Simulation summary

Crystal, Space group, Case, Functional, Remark, Formation energy [eV/atom]
Cs2NbSeCl5, I4mm, -, MS2, doubtful: it includes the strain energy of another functional's geometry, -1.63
Sr2Ag3GaAl4 intermetallic, "P-4m2, no. 115", -, SG4, doubtful: it includes the strain energy of another functional's geometry, -0.26
Hf4VC5, I4/mmm, -, r2SCAN+SOC, doubtful: it includes the strain energy of another functional's geometry, -0.94
InGa7P5As3, "Cm, no. 8", -, DFT (PBEsol), -, -0.34
potassium rubidium cadmium phosphide (K3RbCdP2), "R3m, no. 160", -, r2SCAN+D3(BJ), doubtful: it includes the strain energy of another functional's geometry, -0.45
tin hafnium fluoride (Sn2HfF8), "C2/m, no. 12", "ultrathin sheet, 1 layer thick", PET-MAD-S 1.6 (machine-learned potential), doubtful: it includes the strain energy of another functional's geometry, -3.12
Ag3Sn4 intermetallic, "C2/m, no. 12", -, hybrid DFT (HSE06), doubtful: it includes the strain energy of another functional's geometry, 0.08
tungsten molybdenum germanide (WMo2Ge6), "Immm, no. 71", -, PET-OMat-S (machine-learned potential), -, -0.06